DFT results

According to DFT-r2SCAN, Ca7Rh20B14 (Fmmm) has a net spin moment of 0.00 μ_B/atom.
According to r2SCANh, HgZn15Nb8N24 (P1) has a net spin moment of 0.00 μ_B/atom.